Calculated properties

When hexagonal Zr2CuGa3 (P6_3/mmc, no. 194) is calculated with r²SCAN, the closest Cu–Ga contact distance is 2.57 Å and the nearest-neighbour Zr–Zr distance is 2.98 Å.
When CaSc4Sb5 (Immm) is calculated with r2SCAN+rVV10, the closest Sc–Sb contact distance is 2.89 Å and the closest Ca–Sb contact distance is 2.98 Å.
When orthorhombic Ti3Ni4Ge2Si2 (Immm, no. 71) is calculated with r²SCAN, the closest Ni–Si contact distance is 2.29 Å, the closest Ni–Ge contact distance is 2.32 Å, the closest Ti–Si contact distance is 2.62 Å and the closest Ti–Ni contact distance is 2.68 Å.
When orthorhombic Cr5Ir (Cmmm, no. 65) is calculated with r²SCAN, the nearest-neighbour Cr–Cr distance is 2.56 Å and the closest Cr–Ir contact distance is 2.60 Å.
When monoclinic RbBiZnO3 (P2_1/m, no. 11) is calculated with r²SCAN, the closest Zn–O contact distance is 1.97 Å, the closest Bi–O contact distance is 2.09 Å and the closest Rb–O contact distance is 2.87 Å.
When AgPu(PO4)2 (P-1) is calculated with r²SCAN, the closest P–O contact distance is 1.51 Å, the closest Ag–O contact distance is 2.09 Å and the closest Pu–O contact distance is 2.20 Å.
When triclinic NaSn(C2O4)F·H2O (P-1, no. 2) is calculated with r2SCAN+rVV10, the closest H–O contact distance is 0.97 Å, the closest C–O contact distance is 1.24 Å, the closest Sn–F contact distance is 2.05 Å and the closest Na–F contact distance is 2.29 Å.
We ran r²SCAN on orthorhombic NiCuAu (Cmcm, no. 63) and found that its closest Ni–Cu contact distance is 2.54 Å and its closest Ni–Au contact distance is 2.60 Å.
When orthorhombic Zr4PdCu3 (Pmm2, no. 25) is calculated with r²SCAN, the nearest-neighbour Cu–Cu distance is 2.59 Å, the closest Pd–Cu contact distance is 2.66 Å, the closest Zr–Cu contact distance is 2.75 Å and the closest Zr–Pd contact distance is 2.76 Å.
When rhombohedral Hf2V3Al (R-3m, no. 166) is calculated with r²SCAN, the nearest-neighbour V–V distance is 2.58 Å, the closest V–Al contact distance is 2.67 Å and the closest Hf–Al contact distance is 3.04 Å.
We ran r2SCAN+rVV10 on AgGeF6 (C2/m) and found that its closest Ge–F contact distance is 1.78 Å and its closest Ag–F contact distance is 2.08 Å.
We ran r²SCAN on cubic Sc12Ni6Au (Im-3, no. 204) and found that its nearest-neighbour Ni–Ni distance is 2.34 Å, its closest Sc–Ni contact distance is 2.46 Å and its closest Sc–Au contact distance is 3.11 Å.
When tetragonal LaTa2Ru2 (I4/mmm, no. 139) is calculated with r²SCAN, the closest Ta–Ru contact distance is 2.58 Å and the closest La–Ru contact distance is 3.38 Å.
We ran r2SCAN+rVV10 on Na2YUTe4 (P2/m) and found that its closest Y–Te contact distance is 3.10 Å, its closest U–Te contact distance is 3.16 Å and its closest Na–Te contact distance is 3.19 Å.
When trigonal CsSrIrH6 (P312, no. 149) is calculated with r²SCAN, the closest Ir–H contact distance is 1.67 Å, the closest Sr–H contact distance is 2.44 Å and the closest Cs–H contact distance is 2.97 Å.
When cubic VCrFeAl (F-43m, no. 216) is calculated with r²SCAN, the closest Cr–Al contact distance is 2.53 Å, the closest Fe–Al contact distance is 2.53 Å and the closest V–Cr contact distance is 2.53 Å.
We ran r²SCAN on cubic Ru2AlSi (Fm-3m, no. 225) and found that its closest Ru–Al contact distance is 2.54 Å and its closest Ru–Si contact distance is 2.54 Å.
We ran r2SCAN+rVV10 on cubic KPu4Cl12 (Im-3, no. 204) and found that its closest Pu–Cl contact distance is 2.75 Å and its closest K–Cl contact distance is 3.53 Å.
When trigonal mercuric subsulfate (Hg3O2(SO4)) (P3_121, no. 152) is calculated with r2SCAN+rVV10, the closest S–O contact distance is 1.48 Å and the closest Hg–O contact distance is 2.07 Å.
When triclinic Lu2Te5O13 (P-1, no. 2) is calculated with r2SCAN+rVV10, the closest Te–O contact distance is 1.87 Å and the closest Lu–O contact distance is 2.15 Å.
We ran r2SCAN+rVV10 on Rb3BiU3Se8 (R-3m) and found that its closest U–Se contact distance is 2.91 Å, its closest Bi–Se contact distance is 2.96 Å and its closest Rb–Se contact distance is 3.43 Å.
When RbInSn (P4/nmm) is calculated with r²SCAN, the closest In–Sn contact distance is 3.04 Å and the closest Rb–Sn contact distance is 3.71 Å.
We ran r²SCAN on tetragonal Ca2Ir3PtSi4 (P-4m2, no. 115) and found that its closest Ir–Si contact distance is 2.40 Å, its closest Pt–Si contact distance is 2.45 Å and its closest Ca–Ir contact distance is 3.12 Å.
We ran r²SCAN on MgHf2Ti3N6 (C2/m) and found that its closest Ti–N contact distance is 2.06 Å, its closest Hf–N contact distance is 2.15 Å and its closest Mg–N contact distance is 2.19 Å.
We ran r²SCAN on monoclinic SrPmAgS3 (P2_1/m, no. 11) and found that its closest Ag–S contact distance is 2.53 Å, its closest Pm–S contact distance is 2.84 Å and its closest Sr–S contact distance is 3.06 Å.
We ran r2SCAN+rVV10 on C9H15NO7 (Cc) and found that its closest H–O contact distance is 1.00 Å, its closest H–N contact distance is 1.03 Å, its closest C–H contact distance is 1.09 Å and its closest C–O contact distance is 1.23 Å.
When C15 NdIr2 is calculated with r²SCAN, the nearest-neighbour Ir–Ir distance is 2.70 Å and the closest Nd–Ir contact distance is 3.17 Å.
When triclinic TlSn2MoF8 (P-1, no. 2) is calculated with r2SCAN+U, the closest Sn–F contact distance is 2.03 Å, the closest Mo–F contact distance is 2.06 Å and the closest Tl–F contact distance is 2.73 Å.
We ran r²SCAN on tetragonal Y2FeAu (P4/mmm, no. 123) and found that its closest Y–Fe contact distance is 3.04 Å and its closest Y–Au contact distance is 3.09 Å.
We ran r²SCAN on Ti6FeRu5 (Immm) and found that its closest Ti–Fe contact distance is 2.61 Å and its closest Ti–Ru contact distance is 2.61 Å.
When tetragonal Ti2Si2AsSe (P4mm, no. 99) is calculated with r²SCAN, the nearest-neighbour Si–Si distance is 2.46 Å, the closest Ti–As contact distance is 2.61 Å and the closest Ti–Se contact distance is 2.65 Å.
We ran r²SCAN on ScMnSi (P-62m) and found that its closest Mn–Si contact distance is 2.52 Å and its closest Sc–Si contact distance is 2.78 Å.